Calculated properties

According to r²SCAN+rVV10, the (001) monoclinic NaSr2AlP3 surface (space group No. 12) has a specific surface energy of 0.87 J/m^2.
According to r²SCAN, the (010) surface of SbO(AsO4) (space group P212121) (remark: perhaps lowered by a distortion) has a specific surface energy of 1.03 J/m^2.
According to GGA-PBEsol, the (10-10) hexagonal Sc5Ge3 surface (space group No. 193) has a specific surface energy of 1.64 J/m^2.
At the GGA-PBEsol level, the (001) monoclinic Y2Zr2N3 surface (space group No. 12) shows a specific surface energy of 1.87 J/m^2.
At the r²SCAN level, the (11-1) monoclinic Li2SbF5 surface (space group No. 8) shows a specific surface energy of 0.39 J/m^2.
According to r²SCAN, the (10-11) hexagonal TaB2 surface has a specific surface energy of 1.50 J/m^2.
At the r²SCAN level, the (11-1) monoclinic Ca2Pt2Ga surface (space group No. 15) shows a specific surface energy of 1.00 J/m^2.
According to r²SCAN, the (100) surface of HfTi3C4 (space group Pm-3m) has a specific surface energy of 1.75 J/m^2.
At the r²SCAN level, the (213) surface of Ti4MoIr3 (space group I4/mmm) shows a specific surface energy of 2.69 J/m^2.
At the r²SCAN level, the (011) orthorhombic Ti3RhN surface (space group No. 63) shows a specific surface energy of 2.16 J/m^2.
At the r²SCAN level, the (110) surface of InGa31O48 (space group P1) shows a specific surface energy of 1.40 J/m^2.
According to r²SCAN, the (001) orthorhombic K2Mg3SiP4 surface (space group No. 72) has a specific surface energy of 0.27 J/m^2.
According to r²SCAN, the (211) tetragonal LiZrGa2 surface (space group No. 123) has a specific surface energy of 1.53 J/m^2.
According to r²SCAN+rVV10, the (310) tetragonal La5InSe4 surface (space group No. 87) has a specific surface energy of 0.73 J/m^2.
At the r²SCAN level, the (22-1) monoclinic CdZn2S3 surface (space group No. 9) (remark: may be polar) shows a specific surface energy of 0.68 J/m^2.
At the r²SCAN+rVV10 level, the (010) surface of Ba2LaInSe5 (space group Cmc21) shows a specific surface energy of 0.53 J/m^2.